Computed values

formula  space group  system  theory  remark  result
Ga2Si2O7  #14  (010) surface, 4.7 Å film  DFT-LDA  doubtful: it includes the strain energy of another functional's geometry  specific surface energy 1.22 J m⁻²
Ba3Rh7B2  #12  point defect v_Rh⁰ (6-fold site), 36-atom cell  DFT (r2SCAN)  -  N(E) within ~0.4 eV of EF 0.725 states/eV per atom
MgIr4  #87  -  hybrid DFT (HSE06)  doubtful: it includes the strain energy of another functional's geometry  ΔEf -0.16 eV/atom
pyrite-type plumbic oxide  #205  (001) surface, 10.8 Å film  PBEsol+D3(BJ)  -  E_vac − E_VBM 7.37 eV
Au5Ag  #189  (10-10) surface, 8.6 Å film  r²SCAN+SOC  -  work function Φ 5.04 eV
rhodium aluminide (RhAl)  #198  -  DFT (r2SCAN)  -  V/N 13.7 Å³ per atom
NaGaSi  #194  (11-20) surface, 4.1 Å film  DFT (r2SCAN)  -  theoretical direct band gap 0.834 eV
Rh2MoO6  #136  (001) surface, 4.5 Å film  HISS  doubtful  theoretical Eg 2.12 eV